Calculated properties

LuWN3 in R3c was studied in DFT-LDA, where its mean electron mass equals 0.53 electron masses. Within TASK, LiIrSe2 in P-3m1 (remark: doubtful) is found to have a mean electron mass of 0.58 electron masses. Within HSE06 hybrid DFT, Li2HgSiSe3Te in Cm is found to have a mean electron mass of 0.18 electron masses. Within r2SCAN meta-GGA, InAlB2N4 in Pmm2 is found to have a mean electron mass of 0.35 electron masses. MgBiS2I in C2/m was studied in r²SCAN+D3(BJ)-ATM, where its mean electron mass equals 0.40 electron masses. YNaSSe in Cmmm was studied in r2SCAN meta-GGA, where its mean electron mass equals 0.47 electron masses. Al4C2SSe in I-4 was studied in r2SCAN meta-GGA, where its mean electron mass equals 0.32 electron masses. Within r2SCAN meta-GGA, Ba2ScO3Cl in P4/nmm is found to have a mean electron mass of 0.60 electron masses.